[LDA] Co2AuCu2In in P3m1, at 8 GPa: computed band gap E_g = 0.00 eV
[mBJ] Cs3AsO4 (caesium arsenate) in Imm2, No. 44: computed band gap E_g = 5.69 eV
[PBE0@PBE] ZnMgSe2 in P3m1, No. 156: computed band gap E_g = 3.36 eV
[HSE06+D3(BJ)] NbMoS4 in Pmmn, No. 59, on the lattice of MoReS4: computed band gap E_g = 0.00 eV